B2 Mo1 Ni1 in P21/m, neutral H interstitial defect, relative to the pure elements, supercell of 32 atoms by HSE06 (remark: doubtful: it includes the strain energy of another functional's geometry) → ΔEf 1.11 eV
Fe5 Rh1 in C2/m, (100) face, 4.3 Å thick film by PBEsol → total magnetic moment per atom 2.57 Bohr magnetons per atom
Br1 Cl1 O8 Sb4 Y2 in I4/mmm by LDA → conduction-band effective mass 0.22 mₑ
Cd1 Se1 in Pmmn, (100) face, 10.8 Å thick film by HSE06 → calculated minimum direct energy gap 2.148 eV; vs observed: bulk Cd1 Se1 (P63mc): band gap = 1.74 eV (300 K)
Co2 Hf2 In5 Zr2 in P2/m, neutral antisite Co on the In sublattice (next to 1 Co, 4 Hf, 5 In and 2 Zr), simulation box of 33 atoms by r²SCAN (remark: doubtful) → spin polarization near EF -0.49 %, total spin magnetic moment of the cell 1.215 Bohr magnetons, maximum local spin moment 1.853 Bohr magnetons
Hf2 Nb1 Te6 in C2/m by HSE06+D3(BJ) → electronic DOS in a window of about ±0.2 eV centered on the Fermi energy 0.386 states/eV per atom
Hf1 S6 Se2 Zr3 in P2/m by rVV10 → E_form -1.60 eV/atom
beta-AgAlO2, substitutional Nb on the Al site, substituted fraction x = 1/8 by HSE06 (remark: doubtful: it includes the strain energy of another functional's geometry) → substitution energy E_sub 2.15 eV
Nb1 Ni2 Pt6 in C2/m, (100) face, 11.0 Å thick film by r²SCAN → vacuum work function 5.11 eV
In5 Rh1 Sc1 in P4/mmm, substitutional Y on the Sc site, substituted fraction x = 1/4 by HSE03 → electronic DOS in a window of about ±0.4 eV centered on the Fermi energy 0.293 states/eV per atom
Ca3 Ge2 In3 Rh1, film with its surfaces parallel to the (10-10) planes, thickness ≈ 13 Å, indices referred to the ordered cell, Sr substituted for the outermost Ca by HSE06 → vacuum work function 2.76 eV
Pd4 Ti1 in I4/m, (001) face, 3.8 Å thick film by PBEsol → γ_surf 1.94 J m-2
Hf1 Nb1 Zr3, film with its surfaces parallel to the (010) planes, thickness ≈ 14 Å, indices referred to the ordered cell, Ti substituted for the outermost Zr by HSE03 → calculated bandgap 0.00 eV
LaCoN3 in C2/m, (010) surface, 6.0 Å film by HSE06 → conduction band minimum below the vacuum level 2.22 eV
Nb15 Ta1 in Cmmm, neutral O interstitial defect, simulation box of 32 atoms by r²SCAN+rVV10 → electronic DOS in a window of about ±0.4 eV centered on the Fermi energy 1.143 states/eV per atom
Sr2OPo in P4/nmm, neutral Sr vacancy (10-fold site), 32-atom cell by DD-RSH-CAM (remark: doubtful) → calculated maximum gap around the Fermi energy 1.779 eV